Computed values

[r2SCAN, harmonic] hexagonal BaPt3Zn2 [P6/mmm, hexagonal]: lowest Γ-point optical phonon frequency (r2SCAN, negative if imaginary) = 56 cm⁻¹, r2SCAN wavenumber of the highest optical mode at Γ excluding the non-analytical term = 236 cm⁻¹, DFT (r2SCAN) frequency of the lowest-lying period-doubling lattice mode (imaginary taken as negative) = 48 cm⁻¹, wavenumber of the largest imaginary mode at the r²SCAN level (written as negative, 0 if absent) = 0 cm⁻¹, max. phonon freq. (r2SCAN) = 249 cm⁻¹, average phonon frequency (r2SCAN) = 122 cm⁻¹
[r2SCAN, harmonic] cubic CoNiBe2 [Fm-3m, cubic]: lowest Γ-point optical phonon frequency (r2SCAN, negative if imaginary) = 299 cm⁻¹, r2SCAN wavenumber of the highest optical mode at Γ excluding the non-analytical term = 531 cm⁻¹, DFT (r2SCAN) frequency of the lowest-lying period-doubling lattice mode (imaginary taken as negative) = 186 cm⁻¹, wavenumber of the largest imaginary mode at the r²SCAN level (written as negative, 0 if absent) = 0 cm⁻¹, max. phonon freq. (r2SCAN) = 543 cm⁻¹, average phonon frequency (r2SCAN) = 371 cm⁻¹
[r2SCAN, harmonic] trigonal Cs2Se6O12(SeO4) [P3, trigonal], element: O: lowest Γ-point optical phonon frequency (r2SCAN, negative if imaginary) = 27 cm⁻¹, r2SCAN wavenumber of the highest optical mode at Γ excluding the non-analytical term = 980 cm⁻¹, DFT (r2SCAN) frequency of the lowest-lying period-doubling lattice mode (imaginary taken as negative) = 11 cm⁻¹, max. phonon freq. (r2SCAN) = 981 cm⁻¹
[r2SCAN+rVV10, harmonic] MoNOF7 [P1]: lowest Γ-point optical phonon frequency (r2SCAN, negative if imaginary) = 65 cm⁻¹, r2SCAN wavenumber of the highest optical mode at Γ excluding the non-analytical term = 2309 cm⁻¹, DFT (r2SCAN) frequency of the lowest-lying period-doubling lattice mode (imaginary taken as negative) = 36 cm⁻¹, wavenumber of the largest imaginary mode at the r²SCAN level (written as negative, 0 if absent) = 0 cm⁻¹, max. phonon freq. (r2SCAN) = 2317 cm⁻¹, average phonon frequency (r2SCAN) = 372 cm⁻¹
[r2SCAN, harmonic] orthorhombic MnFeNi2B4 [Pmm2, orthorhombic]: lowest Γ-point optical phonon frequency (r2SCAN, negative if imaginary) = 164 cm⁻¹, r2SCAN wavenumber of the highest optical mode at Γ excluding the non-analytical term = 786 cm⁻¹, DFT (r2SCAN) frequency of the lowest-lying period-doubling lattice mode (imaginary taken as negative) = 98 cm⁻¹, wavenumber of the largest imaginary mode at the r²SCAN level (written as negative, 0 if absent) = 0 cm⁻¹, max. phonon freq. (r2SCAN) = 816 cm⁻¹, average phonon frequency (r2SCAN) = 402 cm⁻¹
[r2SCAN, harmonic] PdSi12As6 [R-3], element: Pd: lowest Γ-point optical phonon frequency (r2SCAN, negative if imaginary) = 45 cm⁻¹, r2SCAN wavenumber of the highest optical mode at Γ excluding the non-analytical term = 526 cm⁻¹, DFT (r2SCAN) frequency of the lowest-lying period-doubling lattice mode (imaginary taken as negative) = 21 cm⁻¹, wavenumber of the largest imaginary mode at the r²SCAN level (written as negative, 0 if absent) = 0 cm⁻¹, max. phonon freq. (r2SCAN) = 526 cm⁻¹, average phonon frequency (r2SCAN) = 264 cm⁻¹
[r2SCAN, harmonic] orthorhombic ruthenium disulfide (RuS2) [Pnnm, orthorhombic]: lowest Γ-point optical phonon frequency (r2SCAN, negative if imaginary) = 162 cm⁻¹, r2SCAN wavenumber of the highest optical mode at Γ excluding the non-analytical term = 471 cm⁻¹, DFT (r2SCAN) frequency of the lowest-lying period-doubling lattice mode (imaginary taken as negative) = 109 cm⁻¹, wavenumber of the largest imaginary mode at the r²SCAN level (written as negative, 0 if absent) = 0 cm⁻¹, max. phonon freq. (r2SCAN) = 471 cm⁻¹, average phonon frequency (r2SCAN) = 300 cm⁻¹
[harmonic phonons (r2SCAN, with PBEsol+U's Born charges)] hexagonal V5O4S [P63/mmc, hexagonal]: lowest Γ-point optical phonon frequency (r2SCAN, negative if imaginary) = 65 cm⁻¹, r2SCAN wavenumber of the highest optical mode at Γ excluding the non-analytical term = 461 cm⁻¹, DFT (r2SCAN) frequency of the lowest-lying period-doubling lattice mode (imaginary taken as negative) = 33 cm⁻¹, wavenumber of the largest imaginary mode at the r²SCAN level (written as negative, 0 if absent) = 0 cm⁻¹, max. phonon freq. (r2SCAN) = 555 cm⁻¹, average phonon frequency (r2SCAN) = 311 cm⁻¹
[r2SCAN, harmonic] RaSrGe [Pnma]: lowest Γ-point optical phonon frequency (r2SCAN, negative if imaginary) = 35 cm⁻¹, r2SCAN wavenumber of the highest optical mode at Γ excluding the non-analytical term = 133 cm⁻¹, DFT (r2SCAN) frequency of the lowest-lying period-doubling lattice mode (imaginary taken as negative) = 24 cm⁻¹, wavenumber of the largest imaginary mode at the r²SCAN level (written as negative, 0 if absent) = 0 cm⁻¹, max. phonon freq. (r2SCAN) = 148 cm⁻¹, average phonon frequency (r2SCAN) = 84 cm⁻¹
[r2SCAN+rVV10, harmonic] Ag3CuI4 [P-43m], element: Ag: lowest Γ-point optical phonon frequency (r2SCAN, negative if imaginary) = 19 cm⁻¹, r2SCAN wavenumber of the highest optical mode at Γ excluding the non-analytical term = 136 cm⁻¹, DFT (r2SCAN) frequency of the lowest-lying period-doubling lattice mode (imaginary taken as negative) = 17 cm⁻¹, wavenumber of the largest imaginary mode at the r²SCAN level (written as negative, 0 if absent) = 0 cm⁻¹, max. phonon freq. (r2SCAN) = 141 cm⁻¹, average phonon frequency (r2SCAN) = 83 cm⁻¹
[r2SCAN, harmonic] DyHgGa [P63mc]: lowest Γ-point optical phonon frequency (r2SCAN, negative if imaginary) = 74 cm⁻¹, r2SCAN wavenumber of the highest optical mode at Γ excluding the non-analytical term = 181 cm⁻¹, DFT (r2SCAN) frequency of the lowest-lying period-doubling lattice mode (imaginary taken as negative) = 47 cm⁻¹, wavenumber of the largest imaginary mode at the r²SCAN level (written as negative, 0 if absent) = 0 cm⁻¹, max. phonon freq. (r2SCAN) = 189 cm⁻¹, average phonon frequency (r2SCAN) = 110 cm⁻¹
[r2SCAN+rVV10, harmonic] cubic Cs2AgAu [Fm-3m, cubic], element: Ag: lowest Γ-point optical phonon frequency (r2SCAN, negative if imaginary) = 39 cm⁻¹, r2SCAN wavenumber of the highest optical mode at Γ excluding the non-analytical term = 67 cm⁻¹, DFT (r2SCAN) frequency of the lowest-lying period-doubling lattice mode (imaginary taken as negative) = 10 cm⁻¹, wavenumber of the largest imaginary mode at the r²SCAN level (written as negative, 0 if absent) = 0 cm⁻¹, max. phonon freq. (r2SCAN) = 77 cm⁻¹, average phonon frequency (r2SCAN) = 47 cm⁻¹